Compound; Space group; Method; Volume-normalized absorption cross section of a small nanosphere in water (400–700 nm) [μm²/μm³]; Volume-normalized absorption cross section of a small nanosphere in water (700–1350 nm) [μm²/μm³]
TiRh5Al4; P4/mmm; DFT (r2SCAN); 16; 5.3